Compound; Symmetry; System; Method; Result
Ge2 Nb2 Si4 W1; C2/m; uniaxial [001] strain of +2%; r2SCAN; "maximum first-shell bond length around tungsten 2.786 angstrom; average lateral strain -0.413 %"
Ag2 Nb1 Ta3 W2; Pmm2; at a pressure of 12 GPa; r2SCAN; "maximum first-shell bond length around tungsten 2.730 angstrom; dilatation ΔV/V -5.349 %"
Mg3WN4; C2/m; +1% biaxial strain in the (001) plane; HSE06; "maximum first-shell bond length around tungsten 1.888 angstrom; lattice strain perpendicular to the (001) planes -0.923 %"
Cu1 Mo1 Ru1 W1; Pmm2; at a pressure of 2.5 GPa; r2SCAN; "maximum first-shell bond length around tungsten 2.750 angstrom; dilatation ΔV/V -0.893 %"
Ta3W2Mo3; Imm2; -0.5% biaxial strain in the (010) plane; r2SCAN; "maximum first-shell bond length around tungsten 3.206 angstrom; lattice strain perpendicular to the (010) planes 0.544 %"
YWN3; C2/c; at 7.5 GPa; HSE06; "maximum first-shell bond length around tungsten 1.912 angstrom; dilatation ΔV/V -10.47 %"
WTiSi2; Pmn21; -2.4% biaxial strain in the (010) plane; r2SCAN; "maximum first-shell bond length around tungsten 2.560 angstrom; lattice strain perpendicular to the (010) planes 2.470 %"
In1 O4 W1; Cmmm; uniaxial [010] strain of +2%; r2SCAN; "maximum first-shell bond length around tungsten 2.041 angstrom; average lateral strain -0.406 %"
W3Mo2Ru3; Pm; at 20 GPa; r2SCAN; "maximum first-shell bond length around tungsten 3.362 angstrom; dilatation ΔV/V -5.728 %"
W3MoO12; Pmm2; at 4 GPa; r2SCAN; "maximum first-shell bond length around tungsten 1.891 angstrom; dilatation ΔV/V -2.390 %"
Ni2 W1; Cmcm; -; r2SCAN; maximum first-shell bond length around tungsten 2.604 angstrom
Cr3WB4; Pc; -1.2% biaxial strain in the (001) plane; r2SCAN; "maximum first-shell bond length around tungsten 2.329 angstrom; lattice strain perpendicular to the (001) planes 0.735 %"